Simulation summary

r2SCAN meta-GGA run on Zr4Pd3Pt (space group Pm) finished: minimum Zr–Pd interatomic distance = 2.76 Å, minimum Zr–Pt interatomic distance = 2.77 Å
r2SCAN meta-GGA run on Ti2V2Ir (space group I4/mmm) finished: closest V–V contact distance = 2.56 Å, minimum Ti–Ir interatomic distance = 2.69 Å
r2SCAN meta-GGA run on Na2ZrMo3O12 (space group C2/c) finished: minimum Mo–O interatomic distance = 1.71 Å, minimum Zr–O interatomic distance = 2.15 Å, minimum Na–O interatomic distance = 2.41 Å
r2SCAN meta-GGA run on LiAg2RuF8 (space group P2/m) finished: minimum Li–F interatomic distance = 1.79 Å, minimum Ru–F interatomic distance = 1.89 Å, minimum Ag–F interatomic distance = 2.23 Å
r2SCAN meta-GGA run on La2Au4Zn3In (space group P-4m2) finished: minimum Au–Zn interatomic distance = 2.51 Å, minimum Au–In interatomic distance = 2.72 Å, minimum La–Au interatomic distance = 3.41 Å
r2SCAN meta-GGA run on Zr4Fe5Al (space group P4/mmm) finished: closest Fe–Fe contact distance = 2.37 Å, minimum Fe–Al interatomic distance = 2.56 Å, minimum Zr–Fe interatomic distance = 2.74 Å
r2SCAN meta-GGA run on RbKTcF6 (space group P-31c) finished: minimum Tc–F interatomic distance = 1.95 Å, minimum K–F interatomic distance = 2.69 Å, minimum Rb–F interatomic distance = 2.81 Å
r2SCAN meta-GGA run on TmIr2 (space group Fd-3m) finished: closest Ir–Ir contact distance = 2.64 Å, minimum Tm–Ir interatomic distance = 3.10 Å
r2SCAN meta-GGA run on ScMnFeC2 (space group I-4m2) finished: minimum Fe–C interatomic distance = 1.99 Å, minimum Mn–C interatomic distance = 1.99 Å, minimum Sc–C interatomic distance = 2.65 Å
r2SCAN meta-GGA run on MnFe2Zn6 (space group C2/m) finished: closest Fe–Fe contact distance = 2.47 Å, minimum Mn–Fe interatomic distance = 2.55 Å, minimum Mn–Zn interatomic distance = 2.55 Å, minimum Fe–Zn interatomic distance = 2.57 Å, closest Zn–Zn contact distance = 2.58 Å
r2SCAN meta-GGA run on Tl2GeF7 (space group P1) finished: minimum Ge–F interatomic distance = 1.75 Å, minimum Tl–F interatomic distance = 2.11 Å
r2SCAN+U run on Ce2Ti2O7 (space group Fd-3m) finished: minimum Ti–O interatomic distance = 1.99 Å, minimum Ce–O interatomic distance = 2.25 Å
r2SCAN+rVV10 run on Ca5P2 (space group C2/c) finished: minimum Ca–P interatomic distance = 2.89 Å
r2SCAN+U run on Ce(OH)2F (space group P2_1/m) finished: minimum O–H interatomic distance = 0.96 Å, minimum Ce–F interatomic distance = 2.48 Å
r2SCAN+U run on Mn6O7F5 (space group Amm2) finished: minimum Mn–O interatomic distance = 1.86 Å, minimum Mn–F interatomic distance = 1.95 Å
r2SCAN meta-GGA run on CaV2Ru3 (space group P4/mmm) finished: minimum V–Ru interatomic distance = 2.49 Å, closest Ca–Ca contact distance = 3.02 Å
r2SCAN meta-GGA run on TaNiCu (space group P-6m2) finished: minimum Ni–Cu interatomic distance = 2.40 Å, closest Ta–Ta contact distance = 2.63 Å
r2SCAN meta-GGA run on BaSrPd2As4 (space group Amm2) finished: minimum Pd–As interatomic distance = 2.50 Å, minimum Sr–As interatomic distance = 3.32 Å, minimum Ba–As interatomic distance = 3.38 Å
r2SCAN meta-GGA run on LaIrZn (space group Pnma) finished: minimum Ir–Zn interatomic distance = 2.62 Å, minimum La–Ir interatomic distance = 2.89 Å
r2SCAN meta-GGA run on SnNbS2 (space group P-6m2) finished: minimum Nb–S interatomic distance = 2.48 Å, minimum Sn–S interatomic distance = 3.25 Å
r2SCAN+rVV10 run on Ga2PaCl8 (space group C2/m) finished: minimum Ga–Cl interatomic distance = 2.15 Å, minimum Pa–Cl interatomic distance = 2.56 Å
r2SCAN meta-GGA run on BaPd8P4 (space group I4/m) finished: minimum Pd–P interatomic distance = 2.26 Å, minimum Ba–P interatomic distance = 3.56 Å
r2SCAN meta-GGA run on potassium peroxide (space group Immm) finished: closest O–O contact distance = 1.51 Å, minimum K–O interatomic distance = 2.67 Å
r2SCAN meta-GGA run on Cs2Ba(O2)2 (space group I-42d) finished: closest O–O contact distance = 1.50 Å, minimum Ba–O interatomic distance = 2.68 Å, minimum Cs–O interatomic distance = 2.91 Å
r2SCAN+rVV10 run on ZnAuTe2 (space group I-42d) finished: minimum Zn–Te interatomic distance = 2.62 Å, minimum Au–Te interatomic distance = 2.68 Å
r2SCAN+U run on Sr2Fe2O5 (space group Pbcm) finished: minimum Fe–O interatomic distance = 1.86 Å, minimum Sr–O interatomic distance = 2.47 Å
r2SCAN+U+rVV10 run on Rb3AgCo2Cl8 (space group P-3m1) finished: minimum Co–Cl interatomic distance = 2.22 Å, minimum Ag–Cl interatomic distance = 2.68 Å, minimum Rb–Cl interatomic distance = 3.11 Å
r2SCAN+rVV10 run on SrPd2Bi2 (space group P2_1/m) finished: minimum Pd–Bi interatomic distance = 2.70 Å, minimum Sr–Pd interatomic distance = 3.26 Å
r2SCAN meta-GGA run on YCo2Zn3 (space group Imma) finished: closest Co–Co contact distance = 2.45 Å, minimum Co–Zn interatomic distance = 2.49 Å, closest Zn–Zn contact distance = 2.56 Å, minimum Y–Co interatomic distance = 2.87 Å
r2SCAN+U run on ScWO4 (space group Cmmm) finished: minimum W–O interatomic distance = 1.90 Å, minimum Sc–O interatomic distance = 2.10 Å
r2SCAN+rVV10 run on Ca2SnS (space group R-3m) finished: minimum Ca–S interatomic distance = 2.80 Å, minimum Ca–Sn interatomic distance = 3.29 Å
r2SCAN meta-GGA run on W2Ni3Si (space group Amm2) finished: minimum Ni–Si interatomic distance = 2.24 Å, closest Ni–Ni contact distance = 2.31 Å, minimum W–Ni interatomic distance = 2.68 Å